Simulation summary

When Ba2SrW2O9 in R-3m, rhombohedral is calculated with PBEsol, the mean electronic relative permittivity is 4.937, the long-wavelength refractive index (mean over directions) is 2.222 and the birefringence (extraordinary less ordinary index) is -0.139.
We ran PBEsol on NaPt2Se3 in R-3m, rhombohedral (remark: doubtful) and found that its mean electronic relative permittivity is 12.44, its lattice thermal conductivity across the c axis at 300 K is 3.831 W/(m K), its lattice thermal conductivity along the c axis at 300 K is 0.602 W/(m K) and its long-wavelength refractive index (mean over directions) is 3.527.
We ran r2SCAN on ZnInGaSe2STe in P1 and found that its mean electronic relative permittivity is 6.856 and its long-wavelength refractive index (mean over directions) is 2.619.
We ran PBEsol on Sc2In2Ga3N7 in R3m, rhombohedral (remark: doubtful) and found that its mean electronic relative permittivity is 9.752 and its long-wavelength refractive index (mean over directions) is 3.123.
We ran PBEsol on CsNaPdH2 in I4mm, tetragonal (remark: doubtful: two programs disagree under PBEsol) and found that its mean electronic relative permittivity is 8.161 and its long-wavelength refractive index (mean over directions) is 2.857.
We ran HLE16 on CdSiF6 in R-3, rhombohedral (fixed HgSiF6 cell) and found that its mean electronic relative permittivity is 1.847, its long-wavelength refractive index (mean over directions) is 1.359 and its birefringence (extraordinary less ordinary index) is 0.009.
We ran PBEsol on SrCa2PbTe2Se2 in P2/m and found that its mean electronic relative permittivity is 7.753 and its long-wavelength refractive index (mean over directions) is 2.784.
When MgHgSi2As3P in P1 is calculated with PBEsol (remark: doubtful), the mean electronic relative permittivity is 13.07 and the long-wavelength refractive index (mean over directions) is 3.616.
When Na2LaBiS4 in P2/m, monoclinic is calculated with PBEsol, the mean electronic relative permittivity is 6.680 and the long-wavelength refractive index (mean over directions) is 2.584.
We ran PBEsol on Ti2Rh2BiAs in P-4m2, tetragonal (remark: doubtful) and found that its mean electronic relative permittivity is 20.73 and its long-wavelength refractive index (mean over directions) is 4.553.
We ran HLE16 on Sr2AuBiO6 in C2/m and found that its mean electronic relative permittivity is 4.970 and its long-wavelength refractive index (mean over directions) is 2.229.
When In4Al3P6As in Cm, monoclinic (fixed In4Al3P6Sb cell) is calculated with r²SCAN+D3(BJ)-ATM, the mean electronic relative permittivity is 8.896 and the long-wavelength refractive index (mean over directions) is 2.983.
When ordered GaP0.75As0.25 in P3m1, trigonal (biaxially strained by +1% in the (11-20) plane, cell otherwise fixed) is calculated with PBEsol (remark: doubtful), the mean electronic relative permittivity is 11.13 and the long-wavelength refractive index (mean over directions) is 3.336.
We ran PBEsol on NaAuS2 in P4/mbm (remark: doubtful) and found that its mean electronic relative permittivity is 8.031 and its long-wavelength refractive index (mean over directions) is 2.834.
We ran PBEsol on Sr2In2O5 in P4/mmm, tetragonal (remark: doubtful) and found that its mean electronic relative permittivity is 4.890 and its long-wavelength refractive index (mean over directions) is 2.211.
We ran PBEsol on Mg2HgZnTe4 in P3m1, trigonal (remark: doubtful: two programs disagree under PBEsol) and found that its mean electronic relative permittivity is 8.276 and its long-wavelength refractive index (mean over directions) is 2.877.
When MgCdSi2S6 in R3, rhombohedral is calculated with r2SCAN, the mean electronic relative permittivity is 7.053 and the long-wavelength refractive index (mean over directions) is 2.656.
When Ba4SbCl5 in Immm is calculated with PBEsol (remark: doubtful), the mean electronic relative permittivity is 4.219 and the long-wavelength refractive index (mean over directions) is 2.054.
We ran r2SCAN on ScSb2Se4Br in C2/m, monoclinic and found that its mean electronic relative permittivity is 9.197 and its long-wavelength refractive index (mean over directions) is 3.033.
When Ba3Be3AsP2H3 in R3, rhombohedral is calculated with r2SCAN, the mean electronic relative permittivity is 8.083 and the long-wavelength refractive index (mean over directions) is 2.843.
When Rb2NaLi3H6 in C2, monoclinic is calculated with r2SCAN, the mean electronic relative permittivity is 3.028 and the long-wavelength refractive index (mean over directions) is 1.740.
We ran PBEsol on K5AuBr4 in C2/m, monoclinic and found that its mean electronic relative permittivity is 2.868 and its long-wavelength refractive index (mean over directions) is 1.693.
When SrMg2Si2O7 in Imm2, orthorhombic is calculated with AK13, the mean electronic relative permittivity is 2.806 and the long-wavelength refractive index (mean over directions) is 1.675.
When Ca2Zn3Se5 in R3m, rhombohedral is calculated with r2SCAN, the mean electronic relative permittivity is 5.278 and the long-wavelength refractive index (mean over directions) is 2.297.
We ran r2SCAN on CsGaC2S6 in R-3 (remark: doubtful) and found that its mean electronic relative permittivity is 5.304 and its long-wavelength refractive index (mean over directions) is 2.303.
When MgCaZn3Te5 in Imm2, orthorhombic is calculated with SG4, the mean electronic relative permittivity is 7.331 and the long-wavelength refractive index (mean over directions) is 2.708.
We ran HLE16 on BaScF5 in P4/mmm (on the lattice of BaYF5) and found that its mean electronic relative permittivity is 2.592, its long-wavelength refractive index (mean over directions) is 1.610 and its birefringence (extraordinary less ordinary index) is -0.100.
We ran r2SCAN on Sr2MgTeO6 in C2/m, monoclinic and found that its mean electronic relative permittivity is 3.458 and its long-wavelength refractive index (mean over directions) is 1.860.
When CuAlCl4 in C2 is calculated with r²SCAN+D3(BJ), the mean electronic relative permittivity is 3.003 and the long-wavelength refractive index (mean over directions) is 1.733.
We ran PBEsol on CuAlSe2 in P42/m and found that its mean electronic relative permittivity is 5.814, its long-wavelength refractive index (mean over directions) is 2.411 and its birefringence (extraordinary less ordinary index) is 0.178. Measurements on CuAlSe2 (I-42d) find an electronic permittivity of 6.3 (298 K, from refractive index squared). Measurements on CuAlSe2 (chalcopyrite, I-42d) find a refractive index of 2.6.
When Cs4OBrI in I4mm, tetragonal is calculated with LDA (remark: doubtful), the mean electronic relative permittivity is 3.042 and the long-wavelength refractive index (mean over directions) is 1.744.
We ran PBEsol on Ta2O5 in Cmmm, orthorhombic (under biaxial strain of +1.6% in the (010) plane) and found that its mean electronic relative permittivity is 5.535 and its long-wavelength refractive index (mean over directions) is 2.353. Measurements on unstrained Ta2O5 (phase not stated) find an electronic permittivity of 4.84 (refractive index squared) and a refractive index of 2.24 (single crystal, at 514.5 nm).